Calculations on K on Mg's site in MgZn3Se4 (P-43m) (an ordered alloy, in the growth that favours it most, with chemical potentials relative to the elements of -2.18 eV for K and -2.81 eV for Mg) with r2SCAN with HSE06 band edges (remark: not converged with the cell's size; not checked against measurements) yield an E_form at the VBM (q = +1) of 1.99 eV, an E_form at the VBM (q = -1) of 3.20 eV and an energy of defect formation with the Fermi level at the gap centre of 1.88 eV.

With r2SCAN, we obtain for an O atom (bonded to 3 In and 1 Zn; 2.97 Å from the defect) at an O vacancy with one H 4.2 Å away (charge +1; as H on metal; the missing O was bonded to 3 In and 1 Zn; the metals nearest to the vacant site are In at 2.0 Å, In at 2.3 Å, In at 2.5 Å, Zn at 2.6 Å and Zn at 2.6 Å) in amorphous In-Zn oxide (In:Zn = 1:1) (remark: such values missed their lab check; a learned potential made the glass) a ¹⁷O quadrupole coupling constant (C_Q) of 1.46 MHz and a quadrupolar asymmetry of 0.84.

With DLPNO-CCSD(T)/CBS//B3LYP-D4 plus ωB97M-V/SMD solvation, we obtain for the wet-etch step in which OH⁻ breaks the Si-O bond of Si(OH)3-OH in water (associative attack at 1 molar etchant, with 4 more water molecules included explicitly) (remark: this method missed its lab check; the change with temperature is unreliable) a per-bond log10 TST rate (rate in s⁻¹) for 1 M etchant at T = 80 °C of 5.0.

Calculations on clean AlN(10-10) with adsorbed CHF3 (1.08 intact molecules per nm²) with r2SCAN+rVV10 yield a surface distortion energy of 0.08 eV, a ΔE_def of the adsorbate of 0.09 eV, an adsorbate-slab interaction energy, excluding deformation energies of -0.98 eV, an Ec^nl contribution to E_ads of -0.21 eV, a ΔZPE_ads of 0.02 eV and a top harmonic vibrational wavenumber of the adsorbate of 3099 cm^-1.

Calculations on a surface Cu atom (bonded to 9 Cu, and to N of the adsorbate; 0.3 Å above the adsorbate-free surface's top heavy atom; one of 2 alike) beside intact adsorbed HfCp(NMe2)3 on clean Cu(100) surface (adsorbate coverage of 0.99 per nm²) with PBEsol ΔSCF on r2SCAN+rVV10 geometries (remark: its lab check passed, but had no case like this) yield a Cu 2p3/2 core-level binding energy relative to EF (calibrated against one experimental peak) of 932.51 eV and a ΔEB(Cu 2p3/2) relative to the substrate line of -0.30 eV.

With LAK on r2SCAN geometries, we obtain for SiC (polytype 3C, space group F-43m, dopant Mg, C-site dopant occupancy 6.25%, concentration 3.0×10²¹ cm⁻³) (non-SOC calculation, ordered array of charge-neutral dopants, undoped r2SCAN cell parameters, dopant point group 3m) (remark: not checked against measurements; another form is close in energy, and other methods may prefer it; the conduction band edge is ill-defined) a change in energy on doping of the lowest level arising from the conduction band edge splitting of -0.556 eV, a spectral weight of the lowest level formed by splitting of the conduction band edge Ec of 26 %, an energy shift on doping of the second-lowest component of the split conduction band minimum of -0.084 eV, a spectral weight of the second-lowest CBM-derived level of 37 %, a doping-induced shift of the third-lowest sublevel of the split conduction band edge of 0.075 eV and a spectral weight of the third-lowest level into which the conduction band edge splits of 30 %.

Calculations on CH3CH2I adsorbed on Ru(0001) precovered with 1.3 dmbd per nm² (1.59 nm² cell, dmbd: 2,3-dimethylbutadiene) with r2SCAN+rVV10//rev-vdW-DF2 (remark: the same calculation in rev-vdW-DF2 missed its lab check on clean surfaces) yield a surface binding energy of the adsorbate, Eb (negative if bound) of -1.46 eV.

With HSE06, we obtain for a near-interface Si vacancy at nitrided SiO2 on the polar faces of 4H-SiC (0.6 Å into the 4H-SiC from interface 1, the Si face, (0001), of 4H-SiC against nitrided SiO2, at a site bonded to 3 C + 1 N) (remark: one site in one model; this method missed its lab check) an isotropic C-13 hyperfine coupling of the atom with the most spin at charge state -2 of 59.9 MHz.

Calculations on an O atom (neighbours Ga at 1.84 Å (which has 4 O), Zn at 1.93 Å (4 O), In at 2.21 Å (6 O); 3.0 Å from the defect) at an O vacancy (charge +2; the missing O was bonded to 1 Ga and 3 Zn; nearest metals Zn at 2.0 Å, Zn at 2.0 Å, Ga at 2.2 Å, Zn at 2.8 Å and Ga at 3.0 Å) in amorphous In-Ga-Zn-O (In:Ga:Zn = 1:3:6) (1 eV line broadening, absolute energy scale set by the measured peak of ZnO) with r2SCAN with a full core hole (remark: not checked against measurements; a learned potential made the glass; includes a lasting rearrangement of the glass) yield a σ_peak (O K-edge absorption, 1st of 3 peaks) of 0.93 Mb, a cross section at the 2nd of 3 maxima in the O K-edge NEXAFS of 0.83 Mb and a σ_peak (O K-edge XAS, peak 3 of 3) of 0.46 Mb.

With r2SCAN, we obtain for Re_{Zr} in m-ZrO2 (remark: the spin is unsure) a number of unpaired electrons in the -3 charge state of 0.0.

With r2SCAN+rVV10, we obtain for the etch step SF4(g) → F (on 1 Ge) + SF3 (on 1 Ge) (SF4 breaking its S-F bond) on bare Ge(111), with adatoms and rest atoms (2×2) (computational cell spanning 1.66 nm² in the surface plane) a ΔZPE‡ (relative to the adsorbed state) of -0.02 eV, a ZPE(TS) − ZPE(separated reactants) of -0.02 eV, a zero-point contribution to the adsorption energy of the reactant of 0 eV and a zero-point energy correction to the reaction energy relative to the separated reactants of -0.03 eV.

With LAK on r2SCAN geometries, we obtain for an O atom (bonded to 1 In and 2 Zn; 2.63 Å from the defect) at interstitial H (charge -1; as a hydroxyl; nearest metals Zn at 2.3 Å, Zn at 2.4 Å, Zn at 2.7 Å, In at 2.7 Å and In at 3.0 Å) in In-Zn-O in the amorphous phase (In:Zn at. ratio 2:1) (remark: such values missed their lab check; a learned potential made the glass; it may ionize in a larger cell; metals trap two of the electrons, and in HSE06 such forms are almost never as stable as charge +1; the sign means little, as η is near 1) a ¹⁷O quadrupole coupling constant (C_Q) of -5.06 MHz.

With LAK on r2SCAN geometries, we obtain for an O atom (bonded to 3 Ga; 2.84 Å from the defect) at an O vacancy holding one H (charge +1; as H on metal; the missing O was bonded to 3 Ga; nearest metals Ga at 1.9 Å, Ga at 1.9 Å, Ga at 2.6 Å, In at 3.2 Å and Ga at 3.3 Å) in In-Ga-O in the amorphous phase (In:Ga at. ratio 1:2) (remark: such values missed their lab check; a learned potential made the glass) a ¹⁷O quadrupole coupling constant (C_Q) of 5.64 MHz.

With ωB97M-V/C-PCM//B3LYP-D4, we obtain for the InCl2(H2O)-SbH2 + Br2 reaction in water (In–Sb bond oxidation, cluster model of InSb) (3 additional explicit water molecules, 1 M etchant, stepwise oxidation) (remark: this method missed its lab check; no saddle was found, so a constrained structure stands in for it; in ωB97M-V/SMD it lies below a neighboring minimum, so is no barrier from that side; includes the metal's uptake of water; the metal may hold too few waters) a Gibbs free energy of the 1st TS referenced to reactants at infinite separation, Sb–Br forming and Br–Br cleaving, T = 25 °C of 9.4 kJ/mol.

Calculations on the reaction B-O + HBr → B-Br + H-O of one molecule with one B-O bond in Si28B6P4O75 glass (a borophosphosilicate with Si, B and P in the atomic proportions 14:3:2) (activated complex at one representative 1.38 Å bond, target B linked to 3 O, leaving-group O linked to 1 B and 1 P at 142° to that bond) with r2SCAN+rVV10 (remark: the glass is a bond-switching model; a higher saddle may lie on the way) yield a q_Bader(attacked B) of 2.36 e, a Bader effective charge of the departing O atom of -1.51 e, a net atomic charge of the molecule's Br from Bader analysis of -0.59 e and a q_Bader(transferred H) of 0.62 e.

With ωB97M-V/SMD//B3LYP-D4, we obtain for intermediate 2 for water attack cleaving the Ge–O bond of Ge(OGeH3)2(OH)–OGeH3, a cluster model of GeO2, in aqueous solution (3 further explicit waters, in pure water, associative path; at this point: adduct) a WBI of the Ge–O bond to the leaving group of 0.33, an IAO-derived charge of the germanium center of 1.70 e and an IAO charge on the leaving O of -0.78 e.